TaHfMo$_2$P$_4$ (Amm2) | BEEF-vdW | E$_{form}$: -0.80 eV atom⁻¹